Calculated properties

Within DFT-LDA, a 5-layer stack of WSe2 in AbA CaC BcB CbC BaB stacking (sites labeled bottom to top, uppercase for anions and lowercase for cations) (remark: not checked against measurements) is found to have a lattice constant (fixed at the monolayer value) of 3.252 angstrom, an electrostatic potential jump from the vacuum below to the vacuum above of 65.5 mV and a 2D sheet polarization normal to the plane (positive toward the top) of 0.580 pC/m. Within optB88-vdW//rev-vdW-DF2, Rh(C2H4)2Cp adsorbed on Rh(111) precovered with 5.7 NH per nm² (A = 1.57 nm²) (remark: the same calculation in rev-vdW-DF2 missed its lab check on clean surfaces; it binds differently on the clean surface) is found to have a ΔΔE_ads vs. clean surface (positive = weaker binding) of 0.34 eV. Within r2SCAN meta-GGA, PtLi₂ in P6/mmm, No. 191 (geometry optimized at the r²SCAN level) (remark: the lattice has imaginary phonons at 295 K in one or more functionals) is found to have a Fermi velocity averaged over the Fermi surface of 9.66 ×10⁵ m/s. Within r²SCAN+rVV10, a Ni adatom on Cu(100) (adsorbed without reacting with the surface) (remark: this method missed its lab check) is found to have an energy required to remove the adatom from the surface to vacuum as a free atom of 3.43 eV. Within optB86b-vdW on r²SCAN geometries, molybdenum diffusion by exchange with a vacancy in Nb₂N in P3̄1m, No. 162 (substitutional on the Nb site, paired with V_Nb) (remark: not checked against measurements) is found to have a solute–vacancy binding enthalpy at 0 K (positive when the pair is bound) of 0.18 eV. Within r2SCAN meta-GGA, silicon replacing gallium neighboring hydrogen in an interstitial position (Si_{Ga}–Hᵢ) in wurtzite GaN in P6₃mc, No. 186 (ground-state structure at each charge state q) (remark: the pair may not be bound; not checked against measurements) is found to have a (+2/0) thermodynamic transition level above the valence band edge of 1.73 eV, a shift per unit pressure of the (+2/0) defect level measured from the valence band edge, E_T − E_V of -18 meV/GPa and a pressure coefficient of E_C − ε(+2/0) of 53 meV/GPa. the gas-phase dissociation AuCl(CO)⁺ → Au(CO) + Cl⁺ was studied in ωB97M-V//ωB97X-D3(BJ) (remark: not checked against measurements), where its reaction energy for dissociation at 0 K equals 7.34 eV. Within r²SCAN+rVV10 on rescaled r²SCAN geometries, nitrogen interstitial migration in Pd in Fm3̄m, No. 225 (remark: the same calculation in r2SCAN missed its lab check on diffusivities; run without spin, though r2SCAN would give the crystal moments) is found to have an E_m (3D diffusion, without ZPE) of 0.99 eV and an energy barrier to diffusion in 3D with zero-point vibrational energy from r2SCAN of 0.99 eV. Within HSE06 hybrid DFT, a substitutional boron atom neighboring a substitutional zinc atom (BSi–ZnSi) in diamond cubic Si (total spin moment of 1 μB in the 0 charge state and 0 μB in the -1 charge state) (remark: the spin is unsure; such energies were too low in their lab check) is found to have a vertical photoluminescence energy for electron capture at charge 0 of 0.77 eV and a Franck-Condon photoionization energy for hole release from charge 0 of 0.37 eV. Within transition-state theory on rev-vdW-DF2//r²SCAN+rVV10, bis(cyclopentadienyl)cobalt adsorbed on a full inhibitor layer of (dimethylamino)trimethylsilane (bound by SiMe3(NMe2) + H* → SiC3H9* + C2H7N; 2.8 per nm²), less one molecule per cell, on a-SiO₂ with an OH site density of 4.1 sites/nm² (surface cell area 1.45 nm², p = 10 Pa) (remark: not checked against measurements; one patch of a glass that a learned potential made; the slab has a lower form; with estimated vibrations) is found to have a log10 θ_mol,eq (fractional, non-reactive) at 250 °C of -6.5. HfO₂:Ce in the polar orthorhombic phase at 6.25% cation substitution, the dopants filling adjacent (010) cation planes in turn (supercell of Hf₃₀Ce₂O₆₄, σ_ij = 0 for all components) was studied in DFT-LDA, where its average clamped static dielectric constant equals 22.4, its ε_a at fixed strain (static, long axis) equals 20.0, its clamped static relative permittivity along b equals 24.5 and its κ along the polar axis c (static, fixed strain) equals 22.8. Within rev-vdW-DF2//r²SCAN+rVV10, the reaction O-H* + Mo(NtBu)2(NMe2)2 → O-Mo(NtBu)(NHtBu)(NMe2)2* (Mo(NtBu)2(NMe2)2 = bis(tert-butylimido)bis(dimethylamido)molybdenum) on amorphous Ta2O5 with 4.7 OH per nm² (1.27 nm² cell) (remark: not checked against measurements; one patch of a glass that a learned potential made; the slab has a lower form) is found to have a ΔE_r for forming the adsorbed products from the non-interacting reactants of -1.69 eV.